Simulation summary

According to r²SCAN, La3Rh2PdSn3 (space group P-62m) has a ΔEf of -0.94 eV/atom. According to r2SCAN+rVV10, C10H16F6N10O2Si (space group P-1) has a ΔEf of -0.77 eV/atom.